First-principles data

Calculations on ZnAl2GeP4 [Pmn2_1] with r2SCAN+rVV10 yield a formation energy from the elements of -0.49 eV per atom.
Calculations on LiZrPt2 [Fm-3m] with r²SCAN yield a lowest plasma frequency ω_p along any direction of 7.05 eV, a maximum plasma frequency over all directions of 7.05 eV, a Fermi velocity (RMS average) of 8.17 10⁵ m/s, a ρλ of 8.2 10⁻¹⁶ Ω m², a best-axis resistivity scaling figure of merit ρ_0 × λ of 8.2 10⁻¹⁶ Ω m² and a ρλ along the worst axis of 8.2 10⁻¹⁶ Ω m².